{"compound": "ordered Ga0.5Al0.5P", "space_group": "P-4m2", "system": "-1.5% uniaxial strain along [100]", "method": "rSCAN", "mean atomic volume [Å³/atom]": 20.2}